Calculated properties

At the PBEsol level, ordered Hf0.5Zr0.5O2 (Pmmn, no. 59) shows a formation energy from the elements of -3.6 eV/atom.
According to TPSS, NaYSeS (Cm) (remark: doubtful: it includes the strain energy of another functional's geometry) has a formation energy from the elements of -1.9 eV/atom.
At the r²SCAN level, K2AgBi (Cmcm, no. 63) (remark: doubtful: it includes the strain energy of another functional's geometry) shows a formation energy from the elements of -0.4 eV/atom.
According to LDA, defect chalcopyrite CdGa2Se4 has a formation energy from the elements of -0.6 eV/atom.